A substitutional Pb impurity at the Ga site (site 4 of 6) in a sheet of Ga3SeS2 (substituted fraction x = 1/18) was studied in PBEsol (remark: doubtful), where its work function Φ equals 4.63 eV.
Within optB88-vdW, a (110) film of BaZn (about 11 Å thick) is found to have a work function Φ of 1.41 eV.
the Nb5Cr4Al (110) surface (P4/mmm) (8.8 Å thick film) was studied in r²SCAN, where its work function Φ equals 4.63 eV.
Cl substituting for S (site 3 of 5) in a sheet of Hf2Zr2S5Te3 (1 in 15) was studied in r²SCAN, where its work function Φ equals 4.96 eV.